Calculated properties

LAK on r2SCAN geometries run on amorphous In-Ga-O with In:Ga = 1:5, O atom (bonded to 1 In and 2 Ga; 3.65 Å from the defect) at an O vacancy holding one H (charge -1; as H on metal; the missing O was bonded to 4 Ga; nearest metals Ga at 1.4 Å, Ga at 1.8 Å, Ga at 2.3 Å, Ga at 2.5 Å and Ga at 3.3 Å) (remark: such values missed their lab check; a learned potential made the glass; it may ionize in a larger cell; metals trap two of the electrons, and in HSE06 such forms are almost never as stable as charge +1) finished: ¹⁷O quadrupolar coupling constant C_Q = 4.56 MHz
PBEsol run on Ta_4/SiO2(101) (α-cristobalite, 2.4 OSiMe3 nm⁻², 2.4 OH nm⁻²), lowest total energy among the structures sampled, no cluster-surface reaction (remark: the same calculation in r2SCAN+rVV10 missed its lab check; an atom lies within the surface; may include a change of the surface itself; includes the cost of raising sunken adatoms to the surface; rests on an intact structure that is metastable against reacting with the surface; the flat form isn't level) finished: Eb/n relative to isolated adatoms (positive = attractive) = 4.34 eV
binary-encounter-Bethe (BEB) theory on G0W0 levels//ωB97X-D3(BJ) run on gaseous IrH(PF3), name: hydrido(trifluorophosphine)iridium (remark: not checked against measurements) finished: ⟨σ_ion v⟩ for Maxwellian electrons at kT_e = 2 eV = 8.4e-16 m³/s, ⟨σ_ion v⟩ for Maxwellian electrons at kT_e = 3 eV = 4.9e-15 m³/s, ⟨σ_ion v⟩ for Maxwellian electrons at kT_e = 5 eV = 2.4e-14 m³/s, ⟨σ_ion v⟩ for Maxwellian electrons at kT_e = 10 eV = 1.1e-13 m³/s
HSE06 run on Si3≡Si• dangling bond near the HfSiO4/Si(001) interface, 0.6 Å into the Si from interface 1, the upper (001) face of Si against HfSiO4, total charge 0, reaction: Si-H + HF → Si-F + H2 (remark: one path at one site in one model; not checked against measurements) finished: initial-state energy relative to the isolated neutral passivated site and gas-phase HF = -0.17 eV, transition-state energy ETS referenced to the isolated neutral passivated dangling bond and HF(g) = 1.27 eV, energy of the final configuration relative to an isolated uncharged passivated centre and one HF molecule in vacuum = -0.41 eV, ΔE of reaction, isolated reactants to isolated products = -0.64 eV
PBEsol on r2SCAN geometries run on Ru2Al3 (space group I4/mmm), Sb migration by the vacancy mechanism, on Al's site, paired with a vacancy of Al (remark: the same calculation in r2SCAN missed its lab check; an upper bound) finished: Ea for diffusion at constant cv = 0.95 eV
harmonic transition-state theory on optB88-vdW//rev-vdW-DF2 run on reaction Si3H8* → SiH3SiHSiH3* + H* on Si-terminated IrSi(011) (axes b < a < c) precovered with 4.4 PF3 per nm², simulation cell of 1.57 nm² in the surface plane (remark: the same calculation in rev-vdW-DF2 missed its lab check on clean surfaces' barriers; an adsorbate has partly split) finished: log10 of the reverse reaction rate per site in s⁻¹ at unit coverages and 300 °C = -2.0
LAK on r2SCAN geometries run on amorphous In-Ga-Zn oxide (In:Ga:Zn = 1:2:1), H atom (neighbours In at 1.78 Å (which has 4 O), Zn at 1.94 Å (4 O), Ga at 2.11 Å (5 O); nearest O at 2.36 and 2.41 Å) at an O vacancy with one H 3.9 Å away (charge -1; as H on metal; the missing O was bonded to 1 In and 2 Ga; the metals nearest to the vacant site are In at 1.4 Å, Ga at 1.7 Å, Zn at 2.2 Å, Ga at 2.8 Å and Zn at 3.6 Å) (remark: such values missed their lab check, which had only other elements; a learned potential made the glass; metals trap two of the electrons, and in HSE06 such forms are almost never as stable as charge +1; the sign means little, as η is near 1) finished: C_Q(²H) = 0.046 MHz, ηQ = 0.90
r2SCAN+rVV10//rev-vdW-DF2 run on solid Zr(hmds)2(NMe2)Cl, molecular crystal, sp. gr. P21/c, Z(primitive) = 8 (remark: the same calculation in rev-vdW-DF2 missed its lab check on differences between like compounds) finished: energy of sublimation in the static-lattice approximation = 132.6 kJ/mol, estimated sublimation enthalpy ΔH_sub at 298 K (static ΔE_sub − 2RT) = 127.7 kJ/mol
RPBE run on Mn_Sc substitutional defect in the Σ11(113)[1-10] STGB of AuCu3-type Al3Sc, solute coverage of one atom per 1.11 nm² (remark: not checked against measurements) finished: segregation energy at the most stable site, relative to a substitutional site in bulk Al3Sc (negative = favorable segregation) = -0.61 eV
HSE06 run on oxygen vacancy near the interface of (0001)-oriented GaN with Al2SiO5, 1.1 Å into the amorphous Al2SiO5 from interface 2, the N face, (000-1), of GaN against Al2SiO5, total charge +1, reaction: H in the O vacancy → the vacancy + H on a nearby anion (remark: one path at one site in one model; may include a change elsewhere in the stack; not checked against measurements) finished: forward activation energy = 2.31 eV, reverse barrier = 1.86 eV, energy of reaction (final minus initial state) = 0.45 eV
ωB97M-V//ωB97X-D3(BJ) run on gaseous Mo(SiF3)F4 finished: multiplicity of the electronic ground state = 2
r2SCAN run on amorphous In-Zn-O with In:Zn = 2:1, In atom (neighbours O at 2.10, 2.13, 2.14, 2.14 and 2.15 Å; nearest metal Zn at 3.07 Å; 4.04 Å from the defect) at an O vacancy with one H 2.6 Å away (charge 0; as H on metal; the missing O was bonded to 3 In and 1 Zn; the metals nearest to the vacant site are In at 1.8 Å, Zn at 1.9 Å, In at 2.2 Å, In at 2.7 Å and In at 3.4 Å) (remark: a learned potential made the glass; the structure isn't a minimum in HSE06; it may ionize in a larger cell; this form is never the stable one in HSE06) finished: l = 0 component of the spin population in the atom's PAW augmentation sphere = 0.003 electrons, atomic p spin population (PAW sphere) = 0.000 electrons, local d spin magnetization in the PAW sphere = 0.001 electrons
RPBE ΔSCF on r2SCAN+rVV10 geometries run on bare C54-TiSi2(001), C atom (bonded to 2 F, and to 2 Si and 2 Ti of the surface) of intact adsorbed CF2, coverage 0.64 per nm² (remark: not checked against measurements; the thin slab distorts; the surface is metastable, as it has a lower form; at best metastable, as a reacted form is lower) finished: XPS chemical shift of C 1s vs. C bonded to 2 F in CF2(g) (adsorbate-free surface work function added) = -7.15 eV
r2SCAN+rVV10 run on a 5-atom Nb cluster on bare GaAs(110), lowest form found, unreacted with the surface (remark: this method missed its lab check; an atom lies within the surface; rests on an intact structure that is metastable against reacting with the surface) finished: Eb/n relative to isolated adatoms (positive = attractive) = 1.09 eV, E_form per atom (vs. bulk metal) = 1.40 eV, cluster binding energy per atom with respect to atoms in vacuum (> 0 if bound) = 5.36 eV, E_3 + E_2 − EN (adsorbed clusters, N the total number of atoms) = 0.89 eV
DD-r2SCAN run on monoclinic hafnium(IV) oxide, Li_{i}–Sc_{Hf}, lowest-energy configuration for each charge state (remark: not checked against measurements) finished: (+/0) donor level above the valence band = 0.81 eV, pressure coefficient of ε(+1/0) − EV = 4 meV/GPa, pressure coefficient of EC − ε(+1/0) = 4 meV/GPa
r2SCAN + harmonic transition-state theory run on NbAl3 (niobium trialuminide) (space group I4/mmm), diffusion of interstitial P, direction of highest diffusivity, in the (001) plane, exposed to P2 at 1 bar, treated as a dilute solid solution with no compound precipitation (remark: not checked against measurements) finished: log10 permeability in atoms/(m·s) at 100 °C = -35.3, log10 permeability in atoms/(m·s) at 400 °C = -11.7, log10 permeability in atoms/(m·s) at 800 °C = -0.6